compound  symmetry  theory  result
I3O9Yb  P21/c  DFT (r2SCAN)  mean Bader charge (Yb) 2.28 e; mean Bader charge (I) 2.74 e; mean Bader charge (O) -1.17 e
BiCuLa2Se5  Cmc21  r2SCAN+rVV10  mean Bader charge (La) 1.83 e; mean Bader charge (Bi) 1.14 e; mean Bader charge (Cu) 0.35 e; mean Bader charge (Se) -1.03 e